Simulation summary

[MACE-MPA-0 (machine-learned potential)] ordered Hf0.25Ti0.75O2 (space group C222): energy of mixing from TiO2 and HfO2 in the I41/amd structure = 6.077 meV/atom